Within hybrid DFT (HSE06), BaPtCdSn2 (space group Imm2) is found to have a ΔH$_{f}$ of -0.7 eV atom⁻¹.